{"formula": "AuInTe₂", "sg": "R3m, No. 160", "case": "Si incorporated on the In sublattice (Si_In), 25% Si", "xc": "DFT (PBEsol)", "a-axis lattice constant [Å]": 4.546, "c [Å]": 21.43, "average of the 4 shortest interatomic distances from the doping site [Å]": 2.702, "ΔV/V (per-atom volumes) [%]": -1.964}